hydroxylated m-HfO2(-111) termination (per nm²: 2.3 terminal OH, 2.3 μ-OH, 2.3 H2O), surface Hf atom (bonded to 6 O, and to N of the adsorbate; 2.0 Å below the adsorbate-free surface's top heavy atom) beside intact adsorbed aniline, surface coverage 0.76 nm⁻² / r²SCAN on r²SCAN+rVV10 geometries / Bader effective charge of hafnium in the ground state 2.65 e / Bader charge on Hf in the core-hole state, including the charge of the hole 2.78 e
hexagonal La2O3 (space group P-3m1), Hf on La's site next to Y on La's site, charge +1, on the O site with 4 La at 2.37 to 2.45 Å, atom: Hf with 6 O at 2.10 to 2.17 Å, part of the defect / DFT (r2SCAN) / ground-state partial charge on hafnium from Bader analysis 2.60 e
orthorhombic Hf0.5Zr0.5O2 between W(001) electrodes, Hf atom (bonded to 4 O at 2.08 to 2.29 Å and 2 W at 3.04 to 3.12 Å; 2.2 Å from the defect's centre; 2.4 Å into the orthorhombic Hf0.5Zr0.5O2 from the electrode's outer plane that the polarization points towards) at an O vacancy (2.0 Å into the orthorhombic Hf0.5Zr0.5O2 from the electrode's outer plane that the polarization points towards) in a stack / DFT (r2SCAN) (remark: one small model of the interface) / Bader atomic charge QB(Hf) in the electronic ground state 1.97 e / core-hole-induced increase in on-site electron occupation for bands within about 1 eV of EF 0.75
pristine copper (111) substrate, Hf atom (bonded to 4 N, and to Cu of the surface) of intact adsorbed Hf(NEtMe)4, surface coverage 0.67 nm⁻² / r²SCAN on r²SCAN+rVV10 geometries / Bader effective charge of hafnium in the ground state 2.28 e / Bader charge on Hf in the core-hole state, including the charge of the hole 2.18 e / extra electrons in the adsorbate's Bader volumes with the core hole relative to the ground state (overestimate of charge transfer) 0.68